According to DFT (PBEsol), tetragonal Pd2Ag2Ca3Sr (space group P-4m2, No. 115) has a formation energy per atom of -0.42 eV atom⁻¹. According to DFT (r2SCAN), Zr-site Lu in m-zirconium(IV) oxide (12.5% Lu) has an a-axis length of 5.223 Å, a b lattice parameter of 5.225 Å, a c-axis lattice parameter of 5.345 Å, a mean dopant-site bond length (CN = 7) of 2.242 Å and a relative variation of the volume per atom of 1.456 %. At the DFT (PBEsol) level, monoclinic Ni3Pt (space group C2/m, No. 12) shows an a-axis length of 8.390 Å, a b lattice parameter of 2.607 Å, a c-axis lattice parameter of 4.367 Å, a density of 13.14 g/cm3, an average nearest-neighbor distance ⟨d_NN⟩ of 2.500 Å and an angle between the a and c axes of the conventional cell of 101.0 deg. At the rVV10 level, an ultrathin sheet of rhombohedral AcFBrI (space group R3m, No. 160) (1 layer) (remark: doubtful) shows a CBM depth below vacuum of 3.25 eV. According to r2SCAN+SOC, Al-site Cd (site 2 of 2) in tetragonal Al3Pt12Nb (space group P4/mmm, No. 123) (1 in 6) (remark: doubtful: it includes the strain energy of another functional's geometry) has a substitution energy of 1.81 eV. At the GW (G0W0 from r2SCAN) level, ScTl2BiS4 (space group P2/m) shows a calculated largest eigenvalue gap in the neighborhood of the Fermi level of 1.098 eV and a calculated HOMO-LUMO gap of 1.098 eV. According to DFT (PBEsol), the (110) surface of Hf5Mn4Ga (space group P4/mmm) (4.5 Å film) has a near-Fermi-level density of states (DOS, window half-width ≈ 0.2 eV) of 1.110 states/eV per atom, a spin polarization ratio near the Fermi energy of -32.50 % and a maximum atom-resolved spin moment of 2.238 μB. According to DFT (r2SCAN), Gd-site Zr in tetragonal GdRbTe4 (space group P4/nbm, No. 125) (1 in 4) has a net spin magnetization integrated over the cell of 22 μB and a maximum atom-resolved spin moment of 7.135 μB. According to r2SCAN+D3(BJ), Cd substituting for Ga (site 4 of 6) in Ga6N3P2As (space group Pm) (1 in 12) has a near-Fermi-level density of states (DOS, window half-width ≈ 0.4 eV) of 0.076 states/eV per atom. According to BEEF-vdW, a neutral S-site vacancy (site 1 of 3) in triclinic Sb2SSeTe (space group P1, No. 1) (30-atom cell, from the pure elements) (remark: doubtful: it includes the strain energy of another functional's geometry) has a formation energy of 1.35 eV. According to DFT (LDA), a (100)-oriented orthorhombic CdMgSSe surface (space group Pmn21, No. 31) (10.4 Å film) has a valence band maximum below the vacuum level of 6.14 eV. According to DFT (PBEsol), tetragonal GaAu2Y3 (space group P4/mmm, No. 123) has an average volume per atom of 22.3 Å³ per atom.